Calculated properties

Cs2Rb2Mg4Sb3As (space group I4mm) by MVS -> electron effective mass m* 0.33 mₑ
Cs2HI (space group P4/mbm, #127), -0.5% (001) biaxial strain by r2SCAN meta-GGA -> electron effective mass m* 0.67 mₑ
ilmenite-type ZnTiO3 (space group R-3, #148), +3% (0001) biaxial strain by HSE06 hybrid DFT -> electron effective mass m* 2.75 mₑ
C4H5N3Se5 (space group P-1, #2) by rVV10 -> electron effective mass m* 1.38 mₑ